First-principles data

1. gaseous octafluorocyclobutane (C4F8), F atom (bonded to C; one of 8 alike), isolated molecule: PBEsol ΔSCF on r2SCAN+rVV10 geometries F 1s ionization potential (IP, relative to vacuum, aligned to one experimental line) 694.68 eV, chemical shift ΔE_b of the fluorine 1s binding energy relative to fluorine bonded to hydrogen in HF vapour 0.38 eV
2. HfO₂:(Sc,Nb) in the polar Pca2₁ phase, on 3.12% and 3.12% of cation sites respectively, relaxed lattice parameters and positions (zero stress), one Hf₃₀ScNbO₆₄ SQS, no configurational averaging: HSE06 one third of the trace of the static dielectric tensor at fixed strain 21.4, long-axis (a) static dielectric constant, strain-clamped 18.9, κ along b (static, fixed strain) 23.2, clamped static relative permittivity along the polar axis c 22.2
3. amorphous Si-O-C network in which 9% of the atoms are C and none are H (model stoichiometry Si₄₂C₁₀O₆₄), reaction Si-O + NH3 → Si-NH2 + H-O of one molecule with one Si-O bond, attacked Si centre linked to 3 O and 1 C, at one 1.68 Å bond selected for a low-lying TS and product, leaving O shared by 2 Si at an angle of 125°: r2SCAN+rVV10 (remark: barely checked against measurements; the glass is a bond-switching model; probably about 0.2 eV too low, to judge by coupled cluster on molecules) E(TS) − E(free molecule) − E(empty glass) -0.35 eV, reaction barrier measured from the molecule's most stable state beside the bond 0.53 eV
4. gas-phase reaction P(nPr)3 → PH(nPr)2 + propene: ωB97M(2)//PBE0-D3(BJ) (remark: not checked against measurements) ΔrH(298 K) 105.0 kJ/mol
5. gas-phase protolysis Ir(MeCp)(chd) + CH3OH → Ir(CH3O)(chd) + MeCpH, MeCpH: 1-methylcyclopentadiene, chd: 1,3-cyclohexadiene: PBE0-D3(BJ)//ωB97X-D3(BJ) (remark: the same calculation in ωB97M-V missed its lab check on transition metals' reaction enthalpies) reaction enthalpy ΔH_r (298 K) 172.7 kJ/mol
6. H-capped InP(001)-2×2, reaction AsH3(g) + H* → AsH2* + H2(g) (exchange with a surface group; the molecule's H atom bonds to the surface group's H atom, and the rest of the molecule stays on the surface) at a surface P atom, one H adsorbed on each dimer, 1.39 nm² slab cell: rev-vdW-DF2//r2SCAN+rVV10 (remark: not checked against measurements) activation energy from the adsorbed state 1.29 eV, transition state energy with respect to the isolated reactants 0.99 eV, ΔE‡_rev (adsorbed products) 0.81 eV, overall reaction barrier, maximum energy rise from any state to a subsequent state, including product desorption 1.29 eV
7. adsorbed AlHI₂ on Mo(110): detailed balance with unit sticking on rev-vdW-DF2 (remark: this method missed its lab check on binding energies; a bond is so stretched that an adsorbate may be little more than its pieces; some starts fell apart, so it may be short-lived) desorption rate constant at 200 °C, log10(k/s⁻¹) -26.8, desorption rate constant at 300 °C, log10(k/s⁻¹) -19.2, desorption rate constant at 400 °C, log10(k/s⁻¹) -13.8
8. amorphous Si3N4 with 4.3 NH2 and 4.3 NH per nm², Xe atom (no bond to the surface) of reacted XeF2 (split into Xe (with no bond to the surface) and 2 × F (on Si)), coverage 0.86 per nm²: r2SCAN ΔSCF on r2SCAN+rVV10 geometries (remark: its lab check passed, but had no case like this; one small patch, and a learned potential made the glass; the surface is metastable, as it has a lower form; other products may be lower) Xe 3d5/2 core-level binding energy (CLBE, from the surface's pre-adsorption vacuum level, aligned to one measured peak) 675.10 eV
9. the first transition state in the aqueous cleavage of the Si-O bond of Si(OH)3-OH by HF with H3PO4, 3 further explicit waters, etchant at 1 mol/L, its parts already together, associative path; at this point: Si-F forms and H transfer: ωB97M-V/SMD//B3LYP-D4 Si-O Wiberg bond order (bond to the leaving group) 0.74, IAO charge on the central Si atom 1.92 e, IAO charge on the leaving O -0.91 e, Wiberg bond index of the forming Si–F bond 0.21
10. the reaction Ti(N(CH3)2)3(NH2)(Cp)* → Ti(N(CH3)2)3Cp(NH)* + H* on N/Ti-terminated TiN(100): optB88-vdW//rev-vdW-DF2 (remark: the same calculation in rev-vdW-DF2 missed its lab check) E_TS − E_IS, with the adsorbed reactant as initial state 1.13 eV
11. one Mo atom on unsupported monolayer h-BN with one missing B atom, transition state for permeation through the layer: r2SCAN+rVV10 out-of-plane distance from the center plane of the sheet 0.24 angstrom, electrons lost by Mo according to Bader charge analysis 1.48 e, Hirshfeld moment on Mo 2.38 μB, net spin magnetization 3 μB, nearest-neighbour Mo–N distance 1.89 angstrom, distortion energy of the sheet 1.46 eV
12. bare Co(0001), reaction Ta(NMe2)5 → C10H29N5Ta* + H* (by C-H scission; Ta(NMe2)5 = pentakis(dimethylamido)tantalum), 0.84 nm² cell: r2SCAN+rVV10 (remark: crowded by its periodic images) net Bader charge of the reacting Co atom at the TS 0.04 e, net Bader charge of the reacting C atom at the TS 0.55 e, net Bader charge of the reacting H atom at the TS -0.27 e